crystal & symmetry & system & method & result \\
\hline
BiSF & #129 & - & DFT (PBEsol) & formation energy -1.3 eV atom⁻¹ \\
BaCd4S5 & #115 & - & r2SCAN+rVV10 & net magnetization 0.0 μB/atom \\
Fe5OsBe4Si6 & #123 & - & DFT (PBEsol) & rigidity modulus 161 GPa; elastic modulus 392 GPa \\
LaFe6Pt2TlSb24 & R-3 & temperature: 300 & DFT (r2SCAN) & phonon thermal conductivity along the c axis at 300 K from r2SCAN Boltzmann transport calculations 2.11 W/(m K) \\
La2BeSiO6 & #5 & - & DFT (r2SCAN) & mass density 5.29 g/cm^3; cohesive energy per atom 6.70 eV atom⁻¹ \\
Mg5Ga3 & #140 & - & r2SCAN, for the best-conducting or the mean polarisation & lowest plasmon energy ħω_p (highest-conductivity or averaged polarization) 13.03 eV \\
YTcRu & Cmcm & (010) surface & DFT (r2SCAN) & γ_surf 2.0 J/m2 \\
FeCoB2 & I-4m2 & - & DFT (r2SCAN) & formation energy -0.3 eV atom⁻¹ \\